Ti5Pt5Ge3Si2 (R3m) was studied in DFT (PBEsol), where its stiffness matrix element C13 equals 112.5 GPa, its stiffness matrix element C33 equals 291.4 GPa, its stiffness matrix element C44 equals 60.22 GPa and its ν (Hill average) equals 0.326. tetragonal Mn₄Co₃Ni (I4/mmm, tetragonal) was studied in DFT (PBEsol), where its stiffness matrix element C13 equals 151.4 GPa, its stiffness matrix element C33 equals 309.9 GPa, its stiffness matrix element C44 equals 128.1 GPa, its largest single-site spin moment (m_max) equals 2.972 μB, its ν (Hill average) equals 0.280 and its aggregate compressional wave velocity V_P equals 6.448 km/s. Within DFT (PBEsol), IrCo2Al (P4/mmm) is found to have a stiffness matrix element C13 of 184.9 GPa, a stiffness matrix element C33 of 314.6 GPa, a stiffness matrix element C44 of 166.3 GPa, a ν (Hill average) of 0.261, an aggregate compressional wave velocity V_P of 6.035 km/s and a transverse elastic wave velocity in the polycrystal of 3.431 km/s. tetragonal CaLaS₂ (P4/mmm, tetragonal) was studied in DFT (PBEsol), where its stiffness matrix element C13 equals 22.94 GPa, its stiffness matrix element C33 equals 177.7 GPa, its stiffness matrix element C44 equals 29.10 GPa, its ν (Hill average) equals 0.257, its aggregate compressional wave velocity V_P equals 5.617 km/s and its transverse elastic wave velocity in the polycrystal equals 3.211 km/s.